DFT results

Task: estimate the DFT-r2SCAN result for aluminum-site rhenium (Re_Al) in α-aluminium oxide (net spin 1 μB at charge -1 and 0 μB at charge -2) (remark: such values missed their lab check).
Answer: emission bandwidth at 0 K for hole capture by a center of charge -2 0.69 eV

Task: estimate the DD-r2SCAN result for a substitutional selenium atom neighboring a chlorine interstitial (Se_Si–Cl_i) in Si (elemental silicon) (net spin 0 μB at charge +1 and 1 μB at charge 0) (remark: it has rearranged away from the named sites; such values missed their lab check).
Answer: emission bandwidth at 0 K for electron capture by a center of charge +1 0.05 eV and emission bandwidth at 0 K for hole capture by a center of charge 0 0.06 eV

Q: What does DD-r2SCAN give for a silicon vacancy neighboring an oxygen interstitial (V_Si–O_i) in 4H-carborundum (on the hexagonal site of Si, net spin 0 μB at charge 0 and 1 μB at charge -1) (remark: the same atoms are lower as another defect; the spin is unsure; may be a broken-symmetry spin state; such values missed their lab check)?
A: The emission bandwidth at 0 K for electron capture by a center of charge 0 is 0.28 eV and the emission bandwidth at 0 K for hole capture by a center of charge -1 is 0.41 eV.

Q: What does DFT-HSE06 give for silicon-site silver (Ag_Si) in zincblende Si0.5Ge0.5 (F-43m) (an ordered alloy, net spin 2 μB at charge -1 and 1 μB at charge -2) (remark: the spin is unsure; such values missed their lab check)?
A: The emission bandwidth at 0 K for hole capture by a center of charge -2 is 0.09 eV.

Task: estimate the DFT-HSE06 result for Zr on Y's site in cubic Y2O3 (Ia-3) (on the Y site with 6 O neighbours at a mean 2.28 Å, net spin 1 μB at charge 0 and 0 μB at charge -1, in a metastable form at charge 0) (remark: the host also self-traps holes; such values missed their lab check).
Answer: emission bandwidth at 0 K for hole capture by a center of charge -1 0.49 eV

Q: What does DFT-r2SCAN give for Mg on C's site next to a vacancy of C in C (Fd-3m) (net spin 0 μB at charge 0 and 1 μB at charge -1, in a metastable form at charge -1) (remark: may be a broken-symmetry spin state; such values missed their lab check)?
A: The emission bandwidth at 0 K for hole capture by a center of charge -1 is 0.22 eV.

Q: What does HISS give for oxygen-site carbon neighboring hafnium-site lanthanum (C_O–La_Hf) in monoclinic hafnium dioxide (P2_1/c) (on the O site with 4 Hf neighbours at a mean 2.20 Å, net spin 1 μB at charge -2 and 0 μB at charge -3, in a metastable form at charge -3) (remark: the pair isn't bound at some charges; such values missed their lab check)?
A: The emission bandwidth at 0 K for electron capture by a center of charge -2 is 0.48 eV.

Task: estimate the HISS result for aluminum-site cobalt (Co_Al) in AlN (aluminium nitride) (net spin 4 μB at charge 0 and 3 μB at charge -1) (remark: such values missed their lab check).
Answer: emission bandwidth at 0 K for electron capture by a center of charge 0 0.60 eV and emission bandwidth at 0 K for hole capture by a center of charge -1 0.59 eV

Q: What does DFT-r2SCAN give for arsenic-site nitrogen neighboring a hydrogen interstitial (N_As–H_i) in GaAs (gallium(III) arsenide) (net spin 1 μB at charge 0 and 0 μB at charge -1, in a metastable form at charge -1) (remark: one charge would lose its carrier to a band; such values missed their lab check)?
A: The emission bandwidth at 0 K for hole capture by a center of charge -1 is 0.17 eV.

Task: estimate the DFT-HSE06 result for silicon-site boron neighboring nitrogen-site carbon (B_Si–C_N) in beta-trisilicon tetranitride (on the N site with 3 Si neighbours at a mean 1.74 Å, net spin 1 μB at charge -1 and 0 μB at charge -2, in a metastable form at charge -1) (remark: the pair isn't bound at some charges; such values missed their lab check).
Answer: emission bandwidth at 0 K for electron capture by a center of charge -1 0.60 eV and emission bandwidth at 0 K for hole capture by a center of charge -2 0.63 eV

Task: estimate the HISS result for zirconium-site platinum (Pt_Zr) in monoclinic zirconium oxide (net spin 1 μB at charge -3 and 0 μB at charge -4, in a metastable form at charge -3) (remark: it has rearranged away from the named sites; one charge is never the lowest (negative U); the host also self-traps holes; such values missed their lab check).
Answer: emission bandwidth at 0 K for hole capture by a center of charge -4 0.44 eV

Q: What does DD-r2SCAN give for oxygen-site nitrogen (N_O) in ordered Hf0.5Zr0.5O2 (Pc) (on the O site with 2 Hf + 2 Zr neighbours at a mean 2.19 Å, net spin 1 μB at charge 0 and 0 μB at charge -1, in a metastable form at charge 0) (remark: one charge is never the lowest (negative U); such values missed their lab check)?
A: The emission bandwidth at 0 K for electron capture by a center of charge 0 is 0.55 eV.